DFT results

According to DFT-r2SCAN, Sn4PdRhSr2 (space group Amm2, no. 38) has a N(E_F) including spin-orbit coupling of 0.39 per eV per atom. According to r2SCAN+rVV10, ZrLa3Rb3Se8 (space group R-3m, no. 166) has a conduction-band effective mass parallel to the ab plane of 0.62 mₑ and a m_e* along c of 2.1 mₑ. According to DFT-r2SCAN, ZnCuCa (space group Pmma, no. 51) has a N(E_F) of 0.50 per eV per atom. At the r2SCAN+rVV10 level, La6As3TeSe2 (space group C2/m, no. 12) shows a cell volume per atom of 29.7 Å^3/atom. At the DFT-r2SCAN level, PdNiMg2As2 (space group Ibam, no. 72) (remark: metallic, and in good metals electrons carry most of the heat) shows a ratio of bulk modulus to shear modulus of 2.39, a longitudinal acoustic velocity of 4.93 km/s, a transverse speed of sound of 2.55 km/s, an average sound velocity of 2.86 km/s, a θ_Debye of 333 K and a κ_L,min of 0.86 W/m-K. At the DFT-r2SCAN level, CsLa(CO3)2 (space group C2/c) shows a hole effective mass at 6 degrees from the direction perpendicular to the ab plane of 3.2 mₑ, a m_h at 6° to [100] of 15 mₑ and a m*_h,b of 16 mₑ. At the r2SCAN+U level, Fe2MgPbO6 (space group R3, no. 146) shows a ΔH_f of -1.76 eV atom⁻¹. At the DFT-r2SCAN level, Pt6Pd5Ta (space group Immm, no. 71) shows an electric field gradient V_zz at Ta of -5.20 ×10²¹ V/m², an electric field gradient asymmetry η at the tantalum nucleus of 0.37, a magnitude of e²qQ/h at the Ta site of 398 MHz and a highest zero-field quadrupole resonance frequency of the Ta nuclei of 84.2 MHz.